1. ScBiO₃ in R3c, Cl_O, growth conditions giving the lowest defect formation energy: r2SCAN with HSE06 band edges (remark: further charges may be stable) E_form at the VBM (q = +1) 0.23 eV, E_form at the VBM (q = 0) 3.75 eV, E_form at the VBM (q = -1) 7.13 eV
2. ordered SnTe₀.₅S₁.₅ in C2/m, F_Te, growth conditions giving the lowest defect formation energy: r2SCAN+rVV10 with HSE06 band edges (remark: further charges may be stable) E_form at the VBM (q = +1) -0.52 eV, E_form at the VBM (q = 0) 0.51 eV
3. BeGeP2 in I-42d, Al on Be's site, in the growth that favours it most: r2SCAN with HSE06 band edges (remark: further charges may be stable) E_form at the VBM (q = +1) -0.55 eV, E_form at the VBM (q = 0) 1.02 eV
4. zincblende GaAs, Co_Ga, growth conditions giving the lowest defect formation energy: r2SCAN with HSE06 band edges (remark: further charges may be stable) E_form at the VBM (q = 0) 1.27 eV, E_form at the VBM (q = -1) 1.45 eV, E_form at the VBM (q = -2) 2.97 eV
5. Mg2NF in I41/amd, Al on Mg's site, in the growth that favours it most: r2SCAN with HSE06 band edges E_form at the VBM (q = +1) -1.28 eV, E_form at the VBM (q = 0) 2.28 eV, E_form at the VBM (q = -1) 6.20 eV
6. tetragonal In₂S₃, Fe_In, 16h site at (0, 0.02, 0.67), under the most favorable growth conditions for the defect: r2SCAN with HSE06 band edges E_form at the VBM (q = +3) 0.03 eV, E_form at the VBM (q = +2) 0.10 eV, E_form at the VBM (q = +1) 0.17 eV, E_form at the VBM (q = 0) 0.67 eV
7. PtAgO₂ in P2/m, N_O, site 2m at 0.27 0 0.37, in equilibrium with the phases into which the crystal would decompose: r2SCAN with HSE06 band edges (remark: further charges may be stable) E_form at the VBM (q = -1) 3.58 eV
8. Rb₂PtC₄N₄ in Imma, V_Pt, μi fixed by the host's decomposition phases: r2SCAN with HSE06 band edges E_form at the VBM (q = +2) 1.03 eV, E_form at the VBM (q = +1) 2.25 eV, E_form at the VBM (q = 0) 4.43 eV, E_form at the VBM (q = -1) 8.19 eV, E_form at the VBM (q = -2) 11.83 eV
9. stannite Cu2ZnGeSe4 in I-42m, Cu on Zn's site, in the growth that favours it most: r2SCAN with HSE06 band edges E_form at the VBM (q = 0) 0.45 eV, E_form at the VBM (q = -1) 0.51 eV
10. In₄Bi₂S₉ in P3̄c1, In_Bi, growth conditions giving the lowest defect formation energy: r2SCAN with HSE06 band edges (remark: further charges may be stable) E_form at the VBM (q = 0) -0.04 eV, E_form at the VBM (q = -1) 2.05 eV, E_form at the VBM (q = -2) 4.19 eV
11. Cu8SiSe6 in Pmn21, Ni on Cu's site, site 4b at 0.19 0.0 0.21, in the growth that favours it most: r2SCAN with HSE06 band edges (remark: further charges may be stable; By its imaginary polar vibration the perfect crystal would distort at 0 K, and these numbers are for the undistorted form) E_form at the VBM (q = 0) 0.62 eV, E_form at the VBM (q = -1) 1.63 eV
12. Hg₂GeSiAs₄ in I4̄, P_Si, growth conditions giving the lowest defect formation energy: r2SCAN+rVV10 with HSE06 band edges E_form at the VBM (q = +1) 0.48 eV, E_form at the VBM (q = 0) 0.57 eV
13. RbH₂PO₃ in P2₁/c, V_Rb, 4e (0.4, 0.24, 0.49), μi from equilibrium with the host's decomposition phases: r2SCAN with HSE06 band edges (remark: further charges may be stable) E_form at the VBM (q = 0) 2.97 eV, E_form at the VBM (q = -1) 5.36 eV
14. ZnMgTeSe in R3m, Li_Mg, growth conditions giving the lowest defect formation energy: r2SCAN+rVV10 with HSE06 band edges E_form at the VBM (q = 0) 0.88 eV, E_form at the VBM (q = -1) 0.99 eV
15. Sr2GaAlSe5 in Cmc21, N on Se's site, site 4a at 0 0.31 0.29, in the growth that favours it most: r2SCAN+rVV10 with HSE06 band edges E_form at the VBM (q = +3) 2.35 eV, E_form at the VBM (q = +2) 2.14 eV, E_form at the VBM (q = +1) 2.19 eV, E_form at the VBM (q = 0) 2.85 eV, E_form at the VBM (q = -1) 3.75 eV
16. Mg₃Se₂S in Cc, Li_Mg, 4a site, fractional coordinates 0.02, 0.42, 0.01, growth limit where the defect forms most readily: r2SCAN+rVV10 with HSE06 band edges (remark: further charges may be stable) E_form at the VBM (q = 0) 0.95 eV, E_form at the VBM (q = -1) 2.28 eV
17. ZnCdMg₆O₈ in P4/mmm, Dy_Cd, growth conditions giving the lowest defect formation energy: r2SCAN with HSE06 band edges (remark: further charges may be stable) E_form at the VBM (q = +1) -0.72 eV, E_form at the VBM (q = 0) 2.23 eV
18. AgI₃O₈ in Pnc2, Cuᵢ, μi fixed by the host's decomposition phases: r2SCAN with HSE06 band edges E_form at the VBM (q = +2) -0.37 eV, E_form at the VBM (q = +1) 0.58 eV, E_form at the VBM (q = 0) 3.21 eV, E_form at the VBM (q = -1) 4.84 eV
19. rhombohedral DyOF, Tm_Dy, growth conditions giving the lowest defect formation energy: r2SCAN with HSE06 band edges (remark: further charges may be stable) E_form at the VBM (q = 0) 0.06 eV
20. BeHgS₂ in I4̄2d, La_Hg, growth conditions giving the lowest defect formation energy: r2SCAN with HSE06 band edges (remark: further charges may be stable) E_form at the VBM (q = +1) 0.20 eV, E_form at the VBM (q = -1) 4.92 eV
21. Na2Li(NH2)3 in P42/m, Mg on Na's site, site 2f at 0.5 0.5 0.25, in equilibrium with the phases into which the crystal would decompose: r2SCAN with HSE06 band edges E_form at the VBM (q = +1) -2.68 eV, E_form at the VBM (q = 0) 1.28 eV
22. Ga₂ZnSiAs₄ in I4̄2m, Mg_Ga, growth conditions giving the lowest defect formation energy: r2SCAN with HSE06 band edges E_form at the VBM (q = 0) 1.04 eV, E_form at the VBM (q = -1) 1.06 eV
23. SrCaSn in Pnma, Li on Sr's site, in the growth that favours it most: r2SCAN with HSE06 band edges E_form at the VBM (q = 0) 1.06 eV, E_form at the VBM (q = -1) 1.07 eV
24. chalcopyrite MgSiP₂, Al_Si, growth conditions giving the lowest defect formation energy: r2SCAN with HSE06 band edges (remark: further charges may be stable) E_form at the VBM (q = +1) 1.78 eV, E_form at the VBM (q = 0) 1.51 eV, E_form at the VBM (q = -1) 1.75 eV
25. ferroelectric TaLiO₃, Liᵢ, growth conditions giving the lowest defect formation energy: r2SCAN with HSE06 band edges (remark: further charges may be stable) E_form at the VBM (q = +1) -3.59 eV
26. Ca2MgAs2 in Cmc21, Mg vacancy, in the growth that favours it most: r2SCAN+rVV10 with HSE06 band edges (remark: further charges may be stable) E_form at the VBM (q = +2) 2.57 eV, E_form at the VBM (q = -1) 2.56 eV, E_form at the VBM (q = -2) 3.10 eV
27. Cu2BeSnS4 in I-42m, Be vacancy, in the growth that favours it most: r2SCAN with HSE06 band edges (remark: further charges may be stable) E_form at the VBM (q = -1) 1.44 eV, E_form at the VBM (q = -2) 2.45 eV
28. karrooite (Ti₂MgO₅) in Cmcm, Cl_O, 8f site at (0, 0.05, 0.11), most favorable growth conditions for the defect: r2SCAN with HSE06 band edges (remark: further charges may be stable) E_form at the VBM (q = +1) -1.89 eV, E_form at the VBM (q = 0) 2.08 eV
29. pyrite-type MgSe₂ in Pa3̄, F_Se, growth conditions giving the lowest defect formation energy: r2SCAN with HSE06 band edges (remark: further charges may be stable) E_form at the VBM (q = 0) 1.93 eV, E_form at the VBM (q = -1) 2.88 eV
30. Ca2Ge in Fm-3m, C on Ge's site, in the growth that favours it most: r2SCAN with HSE06 band edges E_form at the VBM (q = +4) 2.46 eV, E_form at the VBM (q = +3) 2.15 eV, E_form at the VBM (q = +2) 2.14 eV, E_form at the VBM (q = +1) 2.12 eV, E_form at the VBM (q = 0) 2.04 eV
31. α-BeI₂, Se_I, μi fixed by the host's decomposition phases: r2SCAN+rVV10 with HSE06 band edges E_form at the VBM (q = +1) 1.59 eV, E_form at the VBM (q = 0) 2.08 eV, E_form at the VBM (q = -1) 3.80 eV
32. HfCu₂Te₂S in C2/m, V_Cu, 4i site, fractional coordinates 0.29, 0, 0.58, growth regime where this defect forms most readily: r2SCAN with HSE06 band edges E_form at the VBM (q = 0) 0.23 eV, E_form at the VBM (q = -1) 0.25 eV